Calculated properties

magnesium iron hydride (Mg$_{2}$FeH$_{6}$) in No. 225, neutral H-site vacancy (V$_\text{H}$), 36-atom cell, from the pure elements; DFT-PBEsol; formation energy E$_{f}$ 1.49 eV
Ti$_{3}$MoC$_{3}$N in No. 160; DFT (LDA); density of states within about 0.4 eV of the Fermi energy 0.366 states/eV per atom
MgZnO$_{2}$ in No. 6, H-on-O substitution (H$_\text{O}$) (site 2 of 6), 1 in 16; MACE-MPA-0 (machine-learned potential); substitution energy E$_{sub}$ 5.18 eV
NbRu$_{2}$Fe in No. 123, neutral Nb-site vacancy (V$_\text{Nb}$), 32-atom cell, from the pure elements; r2SCAN+rVV10; formation energy E$_{f}$ 3.25 eV
ScIn$_{2}$CrO$_{6}$ in No. 146; DFT-r2SCAN; conduction-band effective mass 0.39 m0
YPb$_{3}$ in No. 221; optB88-vdW; Poisson's ratio from the Hill-averaged bulk and shear moduli 0.416
CaIrGa$_{3}$ in No. 107, neutral Ga-site vacancy (V$_\text{Ga}$) (8-fold site), 25-atom cell; DFT-PBEsol; average outward breathing displacement of the defect's nearest neighbours -0.310 Å; greatest distance moved by any host atom 0.915 Å
Cs$_{2}$PdTe$_{2}$ in No. 71; HSEsol+SOC; computed band gap 1.14 eV
GaAl$_{2}$Te$_{3}$ in No. 12, two-dimensional crystal, 1 layer; rVV10; conduction band minimum below the vacuum level 3.59 eV
Mg$_{6}$Cd$_{9}$Bi$_{2}$Se$_{13}$ in No. 1, close pair; MACE-MPA-0 (machine-learned potential); E$_{int}$ of the pair (< 0 for attraction) -0.086 eV
ScZnIn$_{2}$ in No. 63, neutral Zn-site vacancy (V$_\text{Zn}$), 32-atom cell, from the pure elements; r2SCAN+SOC (remark: doubtful: it includes the strain energy of another functional's geometry); formation energy E$_{f}$ 0.64 eV
SiGe in No. 8, (010) face, 7.9 Å film, hydrogen-capped; DFT-r2SCAN; valence band maximum below the vacuum level 4.71 eV
RuCuAl$_{4}$ in No. 139; vdW-DF-cx; density of states within about 0.4 eV of the Fermi energy 0.472 states/eV per atom
Fe$_{5}$B$_{2}$ in No. 65, (100) face, 5.8 Å film; DFT-r2SCAN; WF 4.20 eV
Nb$_{5}$SiAs$_{2}$ in No. 15, neutral interstitial H (H$_\text{i}$), 32-atom cell; r2SCAN+SOC; density of states within about 0.4 eV of the Fermi energy 0.507 states/eV per atom
CaMgSb$_{2}$, film, in (100) orientation,, about 9 Å thick ({100} on the underlying tetragonal axes), with Zn for the outermost Mg; DFT-HSE06; computed band gap 0.56 eV
chalcopyrite silver gallium selenide in No. 122, Re-on-Ga substitution (Re$_\text{Ga}$), 1 in 8; DFT-HSE06; computed largest energy gap near the Fermi level 0.617 eV; computed energy of the lowest unoccupied state relative to the highest occupied state 0.597 eV; vs observed: undoped AgGaSe2 (I-42d): band gap = 1.8 eV
Hf$_{6}$ZrC$_{3}$N$_{4}$ in No. 12, neutral C self-interstitial (C$_\text{i}$), 42-atom cell, from the pure elements; optB88-vdW (remark: doubtful: it includes the strain energy of another functional's geometry); formation energy E$_{f}$ 4.36 eV
titanium aluminide (TiAl) in No. 51, (010) face, 13.5 Å film; DFT-r2SCAN; density of states within about 0.2 eV of the Fermi energy 0.985 states/eV per atom
YCuIn in P-62m, (10-10) surface, 19.3 Å film; SG4 (remark: doubtful); density of states within about 0.2 eV of the Fermi energy 0.631 states/eV per atom
Na$_{3}$VBr$_{6}$ in No. 5; DFT-r2SCAN; heat of formation -1.64 eV/atom
monoclinic TbHO$_{2}$, (010) face, 3.6 Å film; GAM; valence band maximum below the vacuum level 3.04 eV
AuIn$_{2}$SnBi in No. 156, (11-20) face, 9.0 Å film; DFT-PBEsol; WF 4.11 eV
Y$_{4}$PtAu$_{3}$ in No. 25, neutral Y-site vacancy (V$_\text{Y}$) (next to 5 Au and 2 Pt), 32-atom cell, from the pure elements; DFT-r2SCAN; formation energy E$_{f}$ 3.19 eV
TiIr2In in I4/mmm, Hf substituting for Ti, 20% Hf; TPSS; density of states within about 0.4 eV of the Fermi energy 0.298 states/eV per atom
Sc$_{4}$C$_{3}$ in No. 220, Fe-on-Sc substitution (Fe$_\text{Sc}$), 1 in 16; DFT-PBEsol (remark: doubtful); substitution energy E$_{sub}$ 2.12 eV
MgCd$_{4}$S$_{3}$Te$_{2}$ in No. 119; HSE12s; computed band gap 1.77 eV
ZrV$_{4}$Mo in No. 216, Nb-on-vanadium substitution (Nb$_\text{V}$), 1 in 16; DFT-HSE06; density of states within about 0.4 eV of the Fermi energy 0.849 states/eV per atom
SrTeF$_{6}$ in No. 12, (100) face, 8.9 Å film; r2SCAN+D3(BJ)+SOC; surface energy 0.13 J/m²
Hf$_{6}$PdCu in No. 12, Ag-on-Cu substitution (Ag$_\text{Cu}$), 1 in 4; DFT-PBEsol; density of states within about 0.4 eV of the Fermi energy 0.839 states/eV per atom
IrRh$_{2}$Pt in No. 123, (110) face, 7.6 Å film; TM (remark: doubtful: it includes the strain energy of another functional's geometry); surface energy 3.08 J/m²
CaSc$_{4}$Ga$_{5}$ in No. 123, (110) face, 7.1 Å film; DFT-r2SCAN; ⟨d$_{NN}$⟩ 2.889 Å; film thickness measured between the outermost atomic centers 5.609 Å; minimum nearest-neighbour distance 2.818 Å